Simulation summary

* amorphous In-Ga-Zn-O (In:Ga:Zn = 2:3:1), 24 In atoms, undefected host, quenched structure no. 3: DFT (r2SCAN) (remark: such values missed their lab check, which had only other elements; a learned potential made the glass) average magnitude of the ¹¹⁵In quadrupole coupling constant C_Q over all In atoms 205 MHz, average absolute ¹¹⁵In NQCC (C_Q) across the 3 sites bonded to 5 O atoms 298 MHz, average absolute ¹¹⁵In NQCC (C_Q) across the 19 sites bonded to 6 O atoms 180 MHz
* amorphous In-Ga-O with In:Ga = 3:1, non-defective: DFT (r2SCAN) (remark: such values missed their lab check, which had only other elements; a learned potential made the glass) site- and sample-averaged magnitude of the quadrupolar coupling C_Q for ¹¹⁵In (8 quenched samples) 204 MHz, ¹¹⁵In NMR quadrupolar coupling C_Q (mean absolute value, minimum over 8 melt-quench models) 191 MHz, average magnitude of the ¹¹⁵In quadrupole coupling constant C_Q, highest of 8 melt-quenched structures 219 MHz, 1σ scatter of the mean quadrupole coupling constant magnitude C_Q of ¹¹⁵In over 8 quenched samples 11 MHz